Compound; System; Functional; Remark; ²H QCC (C_Q) [MHz]; Asymmetry parameter η of the electric field gradient tensor
amorphous InGaZnO4 (cooled at 3 K/ps); "H atom (neighbours In at 1.79 Å (which has 5 O), Ga at 2.14 Å (5 O); nearest O at 2.45 and 2.47 Å) at interstitial H (charge -1; as H on metal; nearest metals In at 1.8 Å, Ga at 2.1 Å, Ga at 2.6 Å, Ga at 2.8 Å and Ga at 2.8 Å)"; r²SCAN; "such values missed their lab check, which had only other elements; a learned potential made the glass; usually not the lowest form at this charge; includes a lasting rearrangement of the glass"; 0.058; 0.05
amorphous indium-zinc oxide (1:1 In:Zn); "H atom (neighbours In at 1.87 Å (which has 4 O), In at 2.08 Å (5 O), In at 2.43 Å (5 O); nearest O at 2.54 and 2.55 Å) at an O vacancy holding one H (charge +1; as H on metal; the missing O was bonded to 4 In; nearest metals In at 2.1 Å, In at 2.2 Å, In at 2.2 Å, In at 2.4 Å and Zn at 3.5 Å)"; LAK on r2SCAN geometries; "such values missed their lab check, which had only other elements; a learned potential made the glass"; 0.039; 0.13
amorphous In-Ga-Zn oxide (In:Ga:Zn = 2:1:3); "H atom (of a hydroxyl; nearest O at 1.022 and 1.47 Å; its O has Zn at 1.98 Å (which has 4 O), Zn at 2.00 Å (4 O), Zn at 2.09 Å (4 O)) at interstitial H (charge +1; as a hydroxyl; nearest metals Zn at 2.3 Å, Zn at 2.3 Å, Zn at 2.7 Å, Zn at 2.7 Å and Ga at 2.8 Å)"; r²SCAN; "such values missed their lab check, which had only other elements; a learned potential made the glass"; 0.147; 0.08
amorphous In-Ga-Zn oxide (In:Ga:Zn = 2:1:1); "H atom (of a hydroxyl; nearest O at 1.007 and 1.68 Å; its O has Ga at 1.87 Å (which has 4 O), In at 2.15 Å (4 O)) at an O vacancy holding two H (charge +2; as one H on metal and a hydroxyl; the missing O was bonded to 1 In, 1 Ga and 2 Zn; nearest metals In at 1.8 Å, Zn at 2.0 Å, Zn at 2.2 Å, Ga at 2.4 Å and Zn at 3.6 Å)"; r²SCAN; "such values missed their lab check, which had only other elements; a learned potential made the glass"; 0.177; 0.12